Formula; Symmetry; Functional; Width of the central 80% of the occupied Cu d states [eV]
orthorhombic CaMgCu; Pnma; r2SCAN; 0.42
orthorhombic SrCaCu; Pnma; r2SCAN; 0.20